compound; space group; functional; CBM effective mass [m0]
tetragonal Rb₂TeCl₄Br₂; I4/mmm; vdW-DF3-opt1; 0.44